Relaxed structures from a DFT study of Au on Y's site in YAl3N4 (Cm)

They can include metastable forms and reference structures, such as a clean host or a free molecule. Learned potentials proposed many of the starting structures, and made any amorphous part.

A periodic cell (Al27AuN36Y8, charge -2), relaxed in r2SCAN with forces of up to 0.16 eV/Å left:
72
Lattice="0 -9.8123 0 9.1326 0 5.0285 -8.6343 -4.9061 5.0669" pbc="T T T"
N 0.136 -4.91 1.25
N 0.211 -8.236 1.423
N 0.227 -1.596 1.448
Al 1.821 -4.906 2.044
Al 1.886 -8.237 2.096
Al 1.904 -1.58 2.104
Al -1.308 -8.234 2.426
Al -1.303 -4.907 2.419
Al -1.309 -1.58 2.427
N 4.703 -8.156 3.437
N -1.203 -6.549 3.416
N 4.713 -4.906 3.442
N -1.201 -3.264 3.417
N 4.714 -1.649 3.437
N -1.218 -9.814 3.504
N 1.271 -4.906 3.928
N 1.326 -11.441 4.01
N -4.641 -9.81 3.98
N 1.316 -8.185 4.002
N -4.653 -6.537 3.985
N -4.65 -3.272 3.986
Al -5.533 -11.451 4.486
Al 0.414 -9.815 4.497
Al -5.534 -8.172 4.489
Al 6.344 -8.175 4.452
Al 0.401 -6.555 4.458
Al -5.617 -4.905 4.529
Al 6.341 -4.904 4.467
Al 0.405 -3.255 4.459
Al 6.362 -1.621 4.455
Y -2.708 -6.553 5.025
Y 3.192 -4.906 5.038
Y -2.705 -3.26 5.025
Y -8.623 -11.606 5.069
Y 3.252 -11.446 5.072
Au 8.68 -9.872 5.098
Y -2.724 -9.813 5.077
Y 3.237 -8.178 5.068
Y -8.626 -8.024 5.069
N -2.556 -4.907 6.337
N -2.568 -11.458 6.408
N 3.353 -9.81 6.412
N -2.564 -8.169 6.405
N 3.344 -6.526 6.395
N 3.346 -3.288 6.398
N -5.81 -11.447 6.525
N 0.096 -9.812 6.534
N -5.802 -8.18 6.529
N 6.003 -8.168 6.517
N 0.098 -6.541 6.5
N 6.02 -4.905 6.511
N 0.098 -3.267 6.5
N 6.001 -1.641 6.518
N -5.72 -4.905 6.576
Al 5.059 -9.81 7.141
Al 5.045 -6.53 7.143
Al -0.848 -4.902 7.126
Al 5.045 -3.281 7.145
Al -0.863 -11.453 7.154
Al -0.861 -8.169 7.152
Al -4.053 -11.447 7.517
Al 1.864 -9.812 7.522
Al -4.044 -8.175 7.52
Al 1.858 -6.501 7.541
Al -3.983 -4.903 7.528
Al 1.858 -3.308 7.539
N 2.003 -11.45 8.476
N 2.001 -8.174 8.478
N 1.976 -4.903 8.49
N -1.616 -4.888 8.849
N -1.434 -11.439 9.014
N -1.436 -8.183 9.01

A periodic cell (Al27AuN36Y8, charge -2), relaxed in r2SCAN with forces of up to 0.25 eV/Å left:
72
Lattice="0 -9.8123 0 9.1326 0 5.0285 -8.6343 -4.9061 5.0669" pbc="T T T"
N 0.13 -4.895 1.248
N 0.152 -8.252 1.335
N 0.156 -1.536 1.337
Al 1.824 -8.233 2.046
Al 1.813 -4.893 2.035
Al 1.827 -1.556 2.047
Al -1.312 -8.213 2.402
Al -1.317 -4.892 2.4
Al -1.31 -1.572 2.402
N 4.683 -8.136 3.438
N -1.208 -6.531 3.395
N 4.698 -4.893 3.422
N -1.205 -3.252 3.397
N 4.687 -1.65 3.437
N -1.243 -9.799 3.475
N 6.961 -9.797 3.917
N 1.28 -4.894 3.924
N -4.607 -13.06 3.986
N 1.275 -11.425 3.956
N -4.647 -9.798 3.957
N 1.275 -8.177 3.953
N -4.607 -6.536 3.986
Al 0.39 -6.535 4.439
Al 0.394 -3.252 4.439
Al -5.523 -11.441 4.476
Al 0.38 -9.801 4.467
Al -5.523 -8.157 4.475
Al 6.301 -8.155 4.485
Al -5.529 -4.894 4.54
Al 6.328 -4.893 4.453
Al 6.304 -1.63 4.486
Y 3.195 -11.434 5.034
Y 3.192 -8.166 5.034
Y -2.667 -6.527 5.045
Y 3.204 -4.889 5.041
Y -2.668 -3.265 5.045
Y -2.738 -9.803 5.06
N -2.578 -11.442 6.401
N 3.353 -9.798 6.376
N -2.579 -8.165 6.4
N 3.36 -6.534 6.373
N -2.543 -4.896 6.387
N 3.358 -3.25 6.376
N -5.831 -11.438 6.503
N 0.094 -9.801 6.522
N -5.83 -8.16 6.502
N 6.009 -8.158 6.512
N 0.094 -6.54 6.488
N 6.011 -4.891 6.495
N 0.094 -3.251 6.493
N 6.01 -1.625 6.512
N -5.734 -4.893 6.561
Al -0.874 -11.44 7.149
Al 5.056 -9.797 7.117
Al -0.874 -8.162 7.146
Al 5.055 -6.528 7.135
Al 5.055 -3.254 7.137
Al -0.851 -4.893 7.231
Al -4.072 -11.438 7.503
Al 1.877 -9.799 7.505
Al -4.072 -8.161 7.503
Al 1.865 -6.514 7.51
Al -3.997 -4.893 7.54
Al 1.863 -3.27 7.512
N 2.159 -4.892 8.399
N 2.017 -11.433 8.459
N 2.016 -8.164 8.459
N -1.447 -11.432 9.014
N -1.447 -8.165 9.011
Au 0.404 -4.906 9.655
Y 0.51 -11.572 10.075
Y 0.506 -8.031 10.075

A periodic cell (Al27AuN36Y8, charge -2), relaxed in r2SCAN with forces of up to 0.25 eV/Å left:
72
Lattice="0 -9.8123 0 9.1326 0 5.0285 -8.6343 -4.9061 5.0669" pbc="T T T"
N 0.131 -4.908 1.258
N 0.154 -8.247 1.387
N 0.152 -1.572 1.395
Al 1.813 -4.906 2.048
Al 1.837 -8.241 2.071
Al 1.839 -1.571 2.071
Al -1.323 -8.223 2.428
Al -1.315 -4.905 2.414
Al -1.328 -1.587 2.43
N 4.72 -8.158 3.442
N -1.213 -6.542 3.417
N 4.705 -4.906 3.436
N -1.211 -3.267 3.417
N 4.722 -1.654 3.439
N -1.241 -9.812 3.495
N 7.071 -9.808 3.907
N 1.276 -4.906 3.936
N 1.287 -11.439 3.981
N -4.644 -9.809 3.97
N 1.286 -8.187 3.978
N -4.632 -6.543 3.985
N -4.629 -3.263 3.984
Al -5.527 -11.451 4.479
Al 0.387 -9.813 4.486
Al -5.527 -8.17 4.479
Al 6.346 -8.189 4.476
Al 0.392 -6.55 4.455
Al -5.579 -4.904 4.517
Al 6.338 -4.905 4.465
Al 0.392 -3.261 4.455
Al 6.348 -1.619 4.474
Y 3.223 -11.433 5.027
Y 3.219 -8.184 5.028
Y -2.691 -6.54 5.046
Y 3.201 -4.905 5.049
Y -2.69 -3.275 5.047
Y -8.615 -11.592 5.058
Y -2.734 -9.814 5.075
Y -8.614 -8.037 5.057
N -2.573 -11.455 6.408
N 3.359 -9.809 6.385
N -2.571 -8.172 6.407
N 3.369 -6.559 6.364
N -2.535 -4.908 6.379
N 3.368 -3.247 6.363
N -5.825 -11.451 6.517
N 0.095 -9.812 6.529
N -5.825 -8.172 6.517
N 6.018 -8.178 6.519
N 0.098 -6.55 6.5
N 6.014 -4.902 6.504
N 0.097 -3.261 6.501
N 6.018 -1.628 6.516
N -5.724 -4.906 6.587
Al 5.059 -9.809 7.13
Al 5.057 -6.542 7.135
Al 5.055 -3.263 7.135
Al -0.869 -11.452 7.154
Al -0.867 -8.171 7.153
Al -0.844 -4.905 7.211
Al -4.059 -11.453 7.517
Al 1.877 -9.81 7.504
Al -4.057 -8.172 7.516
Al 1.864 -6.542 7.491
Al -3.981 -4.905 7.539
Al 1.864 -3.262 7.488
N 2.136 -4.9 8.309
N 2.016 -11.441 8.459
N 2.016 -8.18 8.459
N -1.431 -11.443 9.018
N -1.431 -8.178 9.018
Au 0.601 -4.931 9.838

A periodic cell (Al54AuN72Y17, atomic moments summing to 1.5 μB), relaxed in r2SCAN:
144
Lattice="-6.4205 -3.2708 -10.0826 -5.9223 -11.4476 0.0128 -11.8446 6.5415 0.0256" pbc="T T T"
N -12.188 -9.933 -8.772
N -18.128 -1.52 -8.765
N -18.093 -8.164 -8.732
N -12.195 -6.586 -8.748
N -18.12 -4.868 -8.739
N -12.216 -3.286 -8.746
N -12.199 0 -8.74
N -12.207 -13.265 -8.645
N -15.44 -9.827 -8.611
N -21.297 -8.177 -8.575
N -9.537 -8.193 -8.631
N -15.445 -6.536 -8.615
N -21.379 -4.945 -8.604
N -9.541 -4.905 -8.621
N -15.466 -3.246 -8.619
N -9.537 -1.651 -8.62
N -15.467 0.042 -8.621
N -18.14 1.819 -8.637
Al -10.49 -9.855 -8.009
Al -16.394 -8.179 -7.993
Al -10.496 -6.561 -7.999
Al -16.415 -4.892 -7.995
Al -10.518 -3.279 -7.995
Al -16.43 -1.589 -8.004
Al -10.494 -0.003 -7.997
Al -16.396 1.711 -7.963
Al -22.306 -6.611 -7.945
Al -13.662 -9.862 -7.649
Al -19.557 -8.17 -7.604
Al -13.678 -6.561 -7.64
Al -19.599 -4.899 -7.626
Al -7.802 -4.837 -7.617
Al -13.695 -3.271 -7.634
Al -7.795 -1.711 -7.617
Al -19.601 -1.599 -7.639
Al -13.685 0.013 -7.633
N -13.534 -11.495 -6.659
N -13.535 -8.214 -6.669
N -7.629 -6.503 -6.677
N -13.566 -4.922 -6.653
N -19.476 -3.246 -6.655
N -13.564 -1.628 -6.653
N -19.46 -6.528 -6.629
N -7.686 -3.273 -6.551
N -13.536 1.638 -6.637
N -11.04 -9.832 -6.134
N -16.965 -8.178 -6.122
N -11.053 -6.55 -6.129
N -16.976 -4.894 -6.127
N -11.087 -3.277 -6.136
N -5.102 -1.651 -6.109
N -16.988 -1.615 -6.137
N -11.047 -0.008 -6.127
N -16.964 1.649 -6.092
Al -11.926 -11.469 -5.618
Al -11.93 -8.196 -5.624
Al -17.849 -6.538 -5.61
Al -6.02 -6.52 -5.634
Al -11.956 -4.92 -5.621
Al -17.863 -3.254 -5.626
Al -6.03 -3.268 -5.587
Al -11.955 -1.634 -5.619
Al -11.928 1.632 -5.609
Y -15.029 -8.192 -5.05
Y -9.11 -0.015 -5.051
Y -9.107 -9.819 -5.041
Y -20.934 -6.535 -4.989
Y -9.116 -6.538 -5.047
Y -15.055 -4.908 -5.029
Y -9.196 -3.276 -4.985
Y -15.063 -1.621 -5.043
Y -15.031 1.645 -5.018
N -8.945 -11.439 -3.657
N -8.98 -8.178 -3.699
N -14.903 -6.559 -3.7
N -8.984 -4.927 -3.671
N -14.905 -3.257 -3.698
N -8.981 -1.622 -3.673
N -14.903 0.003 -3.679
N -8.982 1.625 -3.703
N -14.892 3.273 -3.663
N -12.231 -8.187 -3.571
N -18.153 -6.551 -3.579
N -6.315 -6.534 -3.585
N -12.24 -4.913 -3.572
N -18.154 -3.254 -3.586
N -6.306 -3.266 -3.552
N -12.233 -1.64 -3.571
N -6.303 -0.003 -3.577
N -12.233 1.629 -3.573
Al -7.274 -8.168 -2.955
Al -7.279 1.631 -2.959
Al -13.205 -6.547 -2.947
Al -19.058 -4.901 -2.928
Al -7.275 -4.905 -2.941
Al -13.207 -3.273 -2.947
Al -7.276 -1.635 -2.944
Al -13.198 -0.006 -2.94
Al -13.187 3.264 -2.931
Al -10.457 -8.186 -2.583
Al -16.403 -6.572 -2.607
Al -10.47 -4.923 -2.571
Al -4.533 -3.265 -2.584
Al -16.405 -3.239 -2.606
Al -10.47 -1.63 -2.573
Al -16.388 0.008 -2.569
Al -4.534 0.001 -2.594
Al -10.466 1.631 -2.589
N -16.258 -4.906 -1.711
N -10.313 -9.822 -1.587
N -10.342 -6.558 -1.587
N -4.411 -4.899 -1.607
N -10.347 -3.277 -1.597
N -16.272 -1.625 -1.594
N -4.388 -1.621 -1.597
N -10.344 0.001 -1.597
N -10.349 3.261 -1.61
N -7.825 -8.181 -1.079
N -13.783 -6.534 -1.081
N -7.839 -4.911 -1.073
N -13.783 -3.28 -1.08
N -7.841 -1.633 -1.076
N -13.762 -0.004 -1.072
N -1.89 0 -1.119
N -7.841 1.64 -1.089
N -13.744 3.271 -1.057
Al -8.72 -6.555 -0.562
Al -14.682 -4.905 -0.554
Al -8.728 -3.276 -0.568
Al -14.655 -1.635 -0.567
Al -2.782 -1.642 -0.556
Al -8.731 0.003 -0.571
Al -14.64 1.64 -0.554
Al -8.735 3.274 -0.583
Al -8.706 -9.808 -0.546
Au -17.586 -4.905 -0.087
Y -5.899 -8.371 0.008
Y -11.853 -6.536 0.013
Y -5.905 -4.98 0.006
Y -11.852 -3.248 0.011
Y -5.907 -1.667 0.001
Y -11.836 0.068 0.016
Y -5.91 1.63 -0.003
Y -11.819 3.463 0.02

A periodic cell (Al54AuN72Y17, charge +2), relaxed in r2SCAN:
144
Lattice="-6.4205 -3.2708 -10.0826 -5.9223 -11.4476 0.0128 -11.8446 6.5415 0.0256" pbc="T T T"
Y -12.289 -11.894 -9.97
Y -18.211 0.449 -9.946
N -12.174 -10.082 -8.847
N -18.035 -8.148 -8.774
N -12.193 -6.647 -8.786
N -18.104 -4.806 -8.784
N -12.241 -3.294 -8.798
N -18.115 -1.365 -8.827
N -12.189 -0.004 -8.755
N -9.537 -8.214 -8.661
N -15.437 -6.523 -8.657
N -15.469 0.093 -8.656
N -15.424 -9.838 -8.641
N -21.111 -8.175 -8.613
N -21.377 -4.986 -8.639
N -9.557 -4.908 -8.629
N -15.469 -3.212 -8.649
N -9.547 -1.662 -8.629
N -6.167 -3.921 -8.495
N -6.169 -2.63 -8.5
Al -10.489 -9.891 -8.055
Al -16.357 -8.171 -8.024
Al -10.514 -6.596 -8.021
Al -16.405 -4.864 -8.024
Al -10.575 -3.283 -8.019
Al -16.423 -1.553 -8.04
Al -10.497 0.008 -8.007
Al -22.024 -6.668 -7.939
Al -16.104 1.77 -7.939
Al -13.656 -9.906 -7.72
Al -13.682 -6.588 -7.685
Al -13.696 -3.273 -7.657
Al -19.597 -1.558 -7.706
Al -19.424 -8.16 -7.594
Al -19.545 -4.865 -7.645
Al -7.942 -4.769 -7.565
Al -7.931 -1.788 -7.567
Al -13.639 0.016 -7.627
N -13.498 -11.579 -6.773
N -7.588 -6.425 -6.78
N -13.534 -8.268 -6.726
N -13.573 -4.947 -6.691
N -19.464 -3.192 -6.711
N -13.567 -1.623 -6.674
N -19.478 -6.498 -6.648
N -13.56 1.645 -6.627
N -7.774 -3.279 -6.469
N -11.049 -9.856 -6.198
N -11.033 -6.572 -6.151
N -16.979 -4.876 -6.156
N -11.125 -3.282 -6.177
N -5.114 -1.702 -6.245
N -16.984 -1.591 -6.186
N -16.95 1.691 -6.204
N -16.991 -8.164 -6.149
N -11.031 0.005 -6.133
Al -11.912 -11.486 -5.689
Al -11.935 -8.213 -5.663
Al -11.963 -4.943 -5.654
Al -17.86 -3.232 -5.654
Al -17.84 0.034 -5.672
Al -17.852 -6.512 -5.613
Al -6.065 -3.277 -5.578
Al -11.958 -1.624 -5.635
Al -11.923 1.638 -5.59
Y -9.117 -9.795 -5.101
Y -15.038 -8.173 -5.094
Y -9.072 -6.558 -5.087
Y -15.067 -1.634 -5.063
Y -9.064 0.016 -5.09
Y -15.054 -4.901 -5.048
Y -15.033 1.637 -4.971
Y -15.036 4.876 -5.018
Y -9.308 -3.274 -4.917
N -9.012 -11.436 -3.755
N -8.956 -8.185 -3.71
N -14.905 -6.561 -3.715
N -8.969 -4.971 -3.698
N -14.889 -3.254 -3.706
N -8.985 -1.572 -3.703
N -14.909 -0.033 -3.672
N -6.323 -0.005 -3.658
N -9.018 1.659 -3.727
N -12.238 -8.189 -3.633
N -18.161 -6.532 -3.603
N -6.292 -6.536 -3.635
N -12.224 -4.922 -3.609
N -18.147 -3.26 -3.623
N -6.302 -3.272 -3.602
N -12.221 -1.636 -3.605
N -12.249 1.64 -3.575
N -14.88 3.275 -3.634
Al -7.244 -8.185 -2.96
Al -13.19 -6.553 -2.982
Al -19.15 -4.892 -3.001
Al -7.264 -4.923 -2.973
Al -13.173 -3.271 -2.972
Al -7.278 -1.619 -2.979
Al -7.295 1.648 -3.001
Al -13.191 -0.016 -2.95
Al -13.162 3.282 -2.905
Al -10.475 -8.179 -2.637
Al -16.379 -6.548 -2.606
Al -10.458 -4.952 -2.591
Al -16.368 -3.258 -2.604
Al -4.56 -3.276 -2.597
Al -10.471 -1.602 -2.591
Al -16.391 -0.018 -2.557
Al -4.553 0.006 -2.621
Al -10.488 1.654 -2.589
N -10.325 -3.283 -1.662
N -10.384 -9.792 -1.63
N -10.305 -6.579 -1.614
N -16.085 -4.903 -1.629
N -4.399 -4.901 -1.627
N -4.461 -1.643 -1.633
N -10.367 0.014 -1.613
N -10.429 3.296 -1.552
N -16.33 -1.653 -1.529
N -7.745 -8.217 -1.051
N -13.723 -6.558 -1.112
N -7.812 -4.922 -1.106
N -13.715 -3.252 -1.103
N -7.861 -1.627 -1.121
N -13.767 -0.005 -1.085
N -2.164 0 -1.123
N -7.884 1.653 -1.135
N -13.679 3.304 -1.005
Au -17.928 -4.901 -0.811
Al -8.789 -9.793 -0.585
Al -8.682 -6.578 -0.591
Al -14.553 -4.9 -0.562
Al -8.716 -3.288 -0.617
Al -2.867 -1.653 -0.585
Al -14.634 -1.642 -0.593
Al -8.749 0.008 -0.605
Al -14.624 1.654 -0.573
Al -8.74 3.295 -0.622
Y -11.801 -6.533 -0.011
Y -5.886 -5.066 -0.023
Y -11.787 -3.21 -0.016
Y -5.956 -1.703 -0.021
Y -11.839 0.164 -0.005
Y -5.967 1.635 -0.039

A periodic cell (Al54AuN72Y17, charge -2), relaxed in r2SCAN:
144
Lattice="-6.4205 -3.2708 -10.0826 -5.9223 -11.4476 0.0128 -11.8446 6.5415 0.0256" pbc="T T T"
Y -18.251 -3.207 -10.055
Y -12.335 -1.647 -10.061
Y -18.274 -9.811 -10.046
Y -18.27 -6.53 -10.05
Au -6.9 -3.528 -10.01
N -12.189 -9.96 -8.785
N -18.11 -1.539 -8.75
N -12.146 -13.217 -8.681
N -18.061 -8.172 -8.71
N -12.194 -6.612 -8.742
N -18.091 -4.875 -8.73
N -12.198 -3.301 -8.726
N -12.17 -0.006 -8.72
N -15.426 -9.828 -8.6
N -9.53 -8.207 -8.622
N -15.428 -6.538 -8.596
N -21.336 -4.944 -8.588
N -9.555 -4.933 -8.591
N -15.443 -3.253 -8.599
N -9.534 -1.647 -8.619
N -15.391 0.01 -8.59
N -18.006 1.672 -8.567
N -21.25 -8.184 -8.54
Al -10.495 -9.881 -8.02
Al -16.369 -8.185 -7.968
Al -22.32 -6.627 -7.969
Al -10.49 -6.571 -7.995
Al -16.397 -4.894 -7.975
Al -10.487 -3.291 -7.988
Al -16.415 -1.586 -7.991
Al -10.465 -0.017 -7.984
Al -16.325 1.686 -7.944
Al -7.713 -1.719 -7.656
Al -13.644 -9.882 -7.64
Al -19.536 -8.173 -7.591
Al -13.666 -6.571 -7.627
Al -19.575 -4.905 -7.617
Al -7.731 -4.858 -7.648
Al -13.674 -3.283 -7.614
Al -19.58 -1.606 -7.627
Al -13.648 -0.005 -7.608
N -13.541 -8.223 -6.658
N -19.447 -3.257 -6.651
N -13.539 -11.501 -6.637
N -19.415 -6.531 -6.622
N -7.623 -6.528 -6.644
N -13.551 -4.932 -6.633
N -7.637 -3.289 -6.572
N -13.536 -1.646 -6.62
N -13.5 1.63 -6.622
N -11.055 -9.835 -6.142
N -16.937 -8.18 -6.094
N -11.057 -6.559 -6.12
N -16.953 -4.892 -6.108
N -11.058 -3.284 -6.113
N -5.095 -1.661 -6.1
N -16.968 -1.619 -6.121
N -11.026 -0.015 -6.107
N -16.915 1.633 -6.038
Al -11.921 -11.484 -5.615
Al -11.936 -8.199 -5.621
Al -17.829 -6.536 -5.576
Al -11.941 -4.921 -5.603
Al -17.85 -3.253 -5.602
Al -5.997 -3.285 -5.592
Al -11.93 -1.643 -5.591
Al -17.85 0.019 -5.597
Al -11.901 1.628 -5.59
Y -9.117 -9.784 -5.076
Y -15.012 -8.178 -5.005
Y -20.926 -6.544 -5.02
Y -9.119 -6.521 -5.046
Y -15.041 -4.903 -4.999
Y -9.139 -3.265 -5.005
Y -15.053 -1.628 -5.019
Y -9.091 -0.01 -5.029
Y -14.989 1.637 -4.997
N -8.987 -11.419 -3.746
N -8.999 -8.16 -3.7
N -14.918 -6.541 -3.66
N -8.984 -4.906 -3.665
N -14.902 -3.256 -3.673
N -8.973 -1.631 -3.656
N -14.892 -0.007 -3.658
N -8.974 1.628 -3.679
N -14.891 3.279 -3.666
N -12.253 -8.172 -3.578
N -18.163 -6.533 -3.563
N -6.318 -6.536 -3.571
N -12.239 -4.906 -3.556
N -18.157 -3.243 -3.582
N -6.31 -0.003 -3.576
N -12.225 1.632 -3.56
N -6.309 -3.27 -3.547
N -12.223 -1.64 -3.549
Al -7.29 -8.166 -2.955
Al -13.219 -6.536 -2.916
Al -19.106 -4.871 -2.943
Al -7.271 -4.901 -2.935
Al -13.21 -3.272 -2.917
Al -7.259 -1.635 -2.932
Al -13.19 -0.006 -2.92
Al -7.264 1.627 -2.941
Al -13.19 3.279 -2.922
Al -10.483 -8.162 -2.591
Al -10.469 -4.903 -2.563
Al -4.525 -3.264 -2.579
Al -10.461 -1.631 -2.558
Al -16.388 -0.008 -2.556
Al -4.512 0.009 -2.597
Al -10.455 1.644 -2.565
Al -16.407 -6.493 -2.515
Al -16.391 -3.294 -2.535
N -10.388 -9.783 -1.609
N -10.358 -6.535 -1.581
N -16.283 -4.885 -1.578
N -4.418 -4.907 -1.607
N -10.339 -3.268 -1.573
N -16.252 -1.63 -1.583
N -4.398 -1.625 -1.61
N -10.332 0.001 -1.581
N -10.331 3.268 -1.592
N -2.074 0.097 -1.253
N -7.863 -8.158 -1.093
N -13.774 -6.538 -1.052
N -7.843 -4.904 -1.067
N -13.767 -3.277 -1.056
N -7.821 -1.633 -1.056
N -13.755 -0.006 -1.059
N -7.837 1.635 -1.074
N -13.775 3.25 -1.076
Al -8.752 -9.78 -0.587
Al -8.727 -6.546 -0.56
Al -8.716 -3.269 -0.55
Al -2.728 -1.59 -0.586
Al -8.717 0 -0.554
Al -14.643 1.637 -0.557
Al -8.728 3.275 -0.558
Al -14.744 -4.902 -0.516
Al -14.649 -1.642 -0.547
Y -5.919 -8.428 -0.016
Y -5.906 -5.007 0.007
Y -5.869 -1.68 0.013
Y -11.837 3.458 0.008

A periodic cell (Al54AuN72Y17, charge -1, atomic moments summing to 0.8 μB), relaxed in r2SCAN:
144
Lattice="-6.4205 -3.2708 -10.0826 -5.9223 -11.4476 0.0128 -11.8446 6.5415 0.0256" pbc="T T T"
Y -12.33 -8.273 -10.067
Y -12.332 -4.94 -10.066
Y -18.255 -3.179 -10.05
Y -12.339 -1.635 -10.068
Y -18.277 -9.8 -10.049
Y -18.275 -6.516 -10.049
Au -6.88 -3.29 -9.976
N -12.183 -9.965 -8.78
N -18.11 -1.487 -8.762
N -18.062 -8.161 -8.713
N -12.191 -6.6 -8.741
N -18.095 -4.854 -8.733
N -12.204 -3.286 -8.731
N -12.182 0.003 -8.721
N -12.121 -13.26 -8.617
N -15.426 -9.826 -8.598
N -9.53 -8.195 -8.619
N -15.43 -6.531 -8.598
N -21.342 -4.938 -8.58
N -9.539 -4.916 -8.61
N -15.45 -3.238 -8.601
N -9.532 -1.641 -8.611
N -15.421 0.04 -8.592
N -18.037 1.81 -8.59
N -21.243 -8.174 -8.54
Al -10.488 -9.868 -8.01
Al -16.371 -8.178 -7.972
Al -10.49 -6.562 -7.994
Al -16.399 -4.884 -7.979
Al -10.5 -3.278 -7.988
Al -16.416 -1.572 -7.99
Al -10.477 -0.006 -7.982
Al -22.257 -6.621 -7.932
Al -16.33 1.72 -7.937
Al -13.647 -9.873 -7.641
Al -19.527 -8.166 -7.586
Al -13.668 -6.564 -7.627
Al -19.571 -4.889 -7.613
Al -7.752 -4.832 -7.622
Al -13.68 -3.268 -7.614
Al -7.749 -1.716 -7.623
Al -19.581 -1.586 -7.632
Al -13.66 0.011 -7.607
N -13.536 -8.218 -6.66
N -7.613 -6.497 -6.662
N -19.449 -3.234 -6.654
N -13.525 -11.501 -6.647
N -19.424 -6.519 -6.621
N -13.554 -4.923 -6.639
N -13.549 -1.631 -6.623
N -13.508 1.641 -6.615
N -7.655 -3.274 -6.548
N -11.05 -9.828 -6.137
N -16.943 -8.174 -6.097
N -11.049 -6.55 -6.12
N -16.959 -4.884 -6.11
N -11.069 -3.277 -6.12
N -5.081 -1.651 -6.086
N -16.974 -1.609 -6.123
N -11.03 -0.008 -6.105
N -16.925 1.647 -6.052
Al -11.914 -11.475 -5.608
Al -11.932 -8.193 -5.617
Al -17.829 -6.53 -5.583
Al -11.946 -4.916 -5.605
Al -6.003 -3.271 -5.579
Al -17.852 -3.245 -5.603
Al -11.939 -1.634 -5.593
Al -17.847 0.029 -5.593
Al -11.906 1.635 -5.585
Y -9.111 -9.795 -5.066
Y -15.015 -8.175 -5.013
Y -20.914 -6.55 -4.996
Y -9.11 -6.528 -5.045
Y -15.043 -4.9 -5.005
Y -9.166 -3.267 -4.986
Y -15.059 -1.632 -5.013
Y -9.089 -0.005 -5.034
Y -14.998 1.638 -4.99
N -8.988 -11.426 -3.721
N -8.994 -8.167 -3.698
N -14.92 -6.539 -3.664
N -8.991 -4.918 -3.661
N -14.915 -3.262 -3.664
N -8.985 -1.622 -3.658
N -14.902 -0.008 -3.653
N -8.986 1.632 -3.682
N -12.251 -8.174 -3.573
N -18.164 -6.537 -3.563
N -6.32 -6.535 -3.572
N -12.244 -4.907 -3.558
N -18.162 -3.253 -3.574
N -12.234 -1.639 -3.55
N -6.321 0.001 -3.576
N -12.235 1.635 -3.554
N -14.896 3.273 -3.643
N -6.319 -3.27 -3.547
Al -7.285 -8.17 -2.951
Al -13.219 -6.535 -2.92
Al -19.102 -4.889 -2.946
Al -7.28 -4.905 -2.932
Al -13.216 -3.272 -2.917
Al -7.274 -1.632 -2.931
Al -13.196 -0.006 -2.918
Al -7.278 1.635 -2.943
Al -13.189 3.277 -2.912
Al -10.479 -8.169 -2.588
Al -10.477 -4.913 -2.56
Al -4.549 -3.272 -2.581
Al -10.472 -1.627 -2.556
Al -4.536 0.006 -2.602
Al -10.467 1.646 -2.566
Al -16.404 -6.499 -2.528
Al -16.401 -3.301 -2.528
Al -16.393 -0.005 -2.549
N -10.368 -9.799 -1.602
N -10.355 -6.547 -1.577
N -16.302 -4.9 -1.559
N -4.419 -4.903 -1.597
N -10.35 -3.272 -1.577
N -16.271 -1.63 -1.568
N -4.434 -1.631 -1.608
N -10.346 0.006 -1.581
N -10.348 3.273 -1.587
N -2.047 0.016 -1.223
N -7.849 -8.175 -1.083
N -13.778 -6.534 -1.056
N -7.845 -4.908 -1.063
N -13.778 -3.273 -1.055
N -7.845 -1.63 -1.062
N -13.76 0.001 -1.053
N -7.846 1.642 -1.075
N -13.759 3.275 -1.048
Al -8.744 -9.806 -0.578
Al -8.726 -6.554 -0.557
Al -8.729 -3.273 -0.553
Al -2.81 -1.628 -0.583
Al -8.732 0.008 -0.556
Al -8.733 3.282 -0.562
Al -14.738 -4.901 -0.521
Al -14.652 -1.635 -0.545
Al -14.643 1.645 -0.547
Y -5.915 -8.42 0.001
Y -11.823 3.511 0.025
